First-principles data

r²SCAN-D4//ωB97X-D3(BJ) gives the product complex of the gas-phase ligand exchange NbF5 + SiH(CH3)3 → NbHF4 + SiF(CH3)3 (singlet) (remark: not checked against measurements) an enthalpy relative to the separated reactants at 298 K of -21.8 kJ/mol. r²SCAN-D4//ωB97X-D3(BJ) predicts that the product complex for the gas-phase ligand-exchange reaction SiCl(CH$_3$)$_3$ + AlH$_3$ → SiH(CH$_3$)$_3$ + AlH$_2$Cl (multiplicity: singlet) (remark: not checked against measurements) has an enthalpy relative to the separated reactants at 298 K of -99.1 kJ/mol. r²SCAN-D4//ωB97X-D3(BJ) gives the MoOCl$_4$···Si(OH)(OSiH$_3$)$_3$ reactant complex on the gas-phase pathway to MoO(OH)Cl$_3$ + SiCl(OSiH$_3$)$_3$ (singlet; second reactant: a molecular model of a lone silanol; surface modeled: silica) (remark: not checked against measurements) an enthalpy relative to the separated reactants at 298 K of -62.7 kJ/mol. PBE0-D3(BJ)//ωB97X-D3(BJ) gives the initial complex of MoF$_6$ with Al(CH$_3$)$_3$ on the gas-phase ligand-exchange pathway to Mo(CH$_3$)F$_5$ + Al(CH$_3$)$_2$F (multiplicity: singlet) (remark: not checked against measurements) an enthalpy relative to the separated reactants at 298 K of -19.0 kJ/mol. PW6B95-D3(BJ)//ωB97X-D3(BJ) gives the initial complex of AlF$_3$ with SiCl$_4$ on the gas-phase ligand-exchange pathway to AlClF$_2$ + SiCl$_3$F (multiplicity: singlet) (remark: not checked against measurements) an enthalpy relative to the separated reactants at 298 K of -43.3 kJ/mol. ωB97M-V//ωB97X-D3(BJ) predicts that the reactant complex of the gas-phase reaction Ru(chd)(CO)2 + SiH(OSiH3)3 → RuH(Si(OSiH3)3)(chd)(CO)2 (singlet; second reactant: a molecular model of a hydride; surface modeled: silica; chd: 1,3-cyclohexadiene) (remark: not checked against measurements) has an enthalpy relative to the separated reactants at 298 K of -66.6 kJ/mol. PW6B95-D3(BJ)//ωB97X-D3(BJ) gives the prereaction complex in the gas-phase formation of Mo(OSi(OH)(OSiH$_3$)$_2$)(OH)F$_4$ from MoOF$_4$ and Si(OH)$_2$(OSiH$_3$)$_2$ (singlet; second reactant: a molecular model of a geminal silanol; surface modeled: silica) (remark: not checked against measurements) an enthalpy relative to the separated reactants at 298 K of -38.0 kJ/mol. PW6B95-D3(BJ)//ωB97X-D3(BJ) predicts that the reactant complex of the gas-phase ligand exchange Cu(acac)2 + SiH2Cl2 → Cu(acac)Cl + SiH2ClOC(CH3)(CHC(CH3)(O)) (doublet; acac: acetylacetonate) (remark: not checked against measurements) has an enthalpy relative to the separated reactants at 298 K of -25.4 kJ/mol. PBE0-D3(BJ)//ωB97X-D3(BJ) gives the reactant complex of the gas-phase abstraction CuI + H → Cu + HI (doublet spin state) (remark: not checked against measurements) an enthalpy relative to the separated reactants at 298 K of -121.5 kJ/mol. PW6B95-D3(BJ)//ωB97X-D3(BJ) (ωB97X-V for some structures) predicts that the product complex for the gas-phase ligand-exchange reaction WCl$_5$ + Zn(C$_2$H$_5$)$_2$ → W(C$_2$H$_5$)Cl$_4$ + Zn(C$_2$H$_5$)Cl (doublet spin state) (remark: not checked against measurements; strong spin-orbit coupling is left out) has an enthalpy relative to the separated reactants at 298 K of -156.0 kJ/mol. ωB97M-V//ωB97X-D3(BJ) predicts that an intermediate of the gas-phase ligand exchange RhF6 + SiH2Cl2 → RhClF5 + SiH2ClF (quartet, whose only reacting bonds are the old Rh-F and the new Si-F, off the path) (remark: not checked against measurements) has an enthalpy relative to the separated reactants at 298 K of -116.6 kJ/mol. r²SCAN-D4//ωB97X-D3(BJ) gives the SiCl$_3$(CH$_2$CH$_2$CH$_3$)···Si(OSiH$_3$)$_3$ reactant complex on the gas-phase pathway to SiCl$_2$(CH$_2$CH$_2$CH$_3$) + SiCl(OSiH$_3$)$_3$ (doublet; second reactant: a molecular model of an E′ centre, which is a threefold Si with an unpaired electron; surface modeled: silica) (remark: not checked against measurements) an enthalpy relative to the separated reactants at 298 K of -21.4 kJ/mol.